HfZrN2 (Fdd2) by DFT-LDA (remark: doubtful: it includes the strain energy of another functional's geometry) → ΔE relative to the P-6m2 configuration 0.563 meV atom⁻¹
TaPtS4 (tantalum platinum sulfide) (P2/m, no. 10) by r²SCAN+D3(BJ) → shortest Pt nearest-neighbour distance 2.419 angstrom, maximum first-shell Pt–neighbour separation r_max 2.421 angstrom
SrSc2ZrO6 (strontium scandium zirconium oxide) (Pmc21, no. 26) by MACE-MPA-0 (machine-learned potential) → Hill-averaged shear modulus G_H 69.81 GPa, Hill Young's modulus E_H 182.3 GPa, Voigt-Reuss-Hill Poisson ratio ν_VRH 0.306, polycrystalline longitudinal sound velocity 7.200 km/s, speed of sound (shear waves, polycrystal) 3.809 km/s, Θ_D (elastic) 544.9 K
ordered Sn0.5Ge0.5S0.5Se0.5 (Pm, no. 6), +1% equibiaxial strain in (001) by rev-vdW-DF2 → strain energy E_s 1.100 meV atom⁻¹, average in-plane stress (tensile positive) 0.788 GPa
LaLuNi2O6 (lanthanum lutetium nickel oxide) (Imm2, no. 44), collinear AFM, moments changing sign from one (110) plane to the next by GGA-PBEsol → density of states N(E) averaged over approximately E_F ± 0.2 eV 0.391 states/eV per atom, relative energy E_rel (FM-initialized state taken as zero) 1.17 meV per Ni atom
WSSe, 2D sheet by HSEsol (remark: doubtful) → conduction band minimum below the vacuum level 3.9 eV
InGaN2 (Pna21) by MACE-MPA-0 (machine-learned potential) → total-energy difference E − E_R-3m -386.4 meV atom⁻¹
ordered In0.2Ga0.8As0.8Sb0.2 (R3m, no. 160) by DFT-LDA → V/N 24 Å³ per atom
MgHg2S3 (magnesium mercury sulfide) (P3m1, no. 156) by GGA-PBEsol → V/N 24 Å³ per atom
BaNCSCl (P21/m, no. 11), -1.5% uniaxial deformation along [010] by HSE06@PBE → calculated E_g^dir 5.314 eV
Rb4PtPdC4 (P-3m1), -3% biaxial strain in the (0001) plane by PET-MAD-S 1.6 (machine-learned potential) (remark: without LO-TO splitting) → maximum zone-center phonon frequency (no LO-TO splitting) 1808 cm-1
Hf2FePt3 (R-3m) by GGA-PBE → magnetization M 0.3 μB/atom
Gd2AuAl6Si4 (gadolinium gold aluminum silicide) (R-3m, no. 166) by PBE+U → E_f -0.4 eV per atom
intermetallic Ru2Ga (P63/mmc, no. 194) by MACE-MPA-0 (machine-learned potential) → c44 24.47 GPa, Voigt-Reuss-Hill Poisson ratio ν_VRH 0.425, polycrystalline longitudinal sound velocity 5.402 km/s, speed of sound (shear waves, polycrystal) 1.955 km/s, Θ_D (elastic) 273.7 K
SiSe2 (P3121) by GW (G0W0@PBEsol) → calculated E_g^dir 2.435 eV
Mg3MnTe4 (P-4m2) by revPBE → magnetization M 0.0 μB/atom
Hg6S5Se (P3m1, no. 156) by MACE-MPA-0 (machine-learned potential) → E_f -0.1 eV per atom
HfTi2NbO8 (hafnium titanium niobium oxide) (Imm2, no. 44) by GGA-PBEsol → E_f -3.1 eV per atom
Ni4TiPbO8 (nickel titanium lead oxide) (F-43m, no. 216), at the lattice parameters of Ni4TiGeO8 by RPBE → largest single-site spin moment (m_max) 1.484 Bohr magnetons
sidorenkite (Na3MnCPO7) by PBE0 → magnetization M 0.4 μB/atom
ordered Mg0.25Zn0.75O (Cm, no. 8) by GGA-PBE → lattice parameter a 11.96 angstrom, lattice parameter b 3.293 angstrom, c-axis lattice parameter 5.679 angstrom, mass per unit volume 4.801 g cm⁻³, mean nearest-neighbour distance 1.993 angstrom, angle between the a and c axes of the conventional cell 118.3 degrees
ordered Cd0.75Zn0.25Te (Cm, no. 8), +1.5% equibiaxial strain in (001) by GGA-PBEsol → electron band mass 0.06 m_e
shandite Co3InSnS2 by rev-vdW-DF2 → calculated bandgap energy 0.2 eV
SrZrNi4P4 (strontium zirconium nickel phosphide) (C2/m, no. 12), -1.5% equibiaxial strain in (100) by PET-OMat-S (machine-learned potential) → V/N 14 Å³ per atom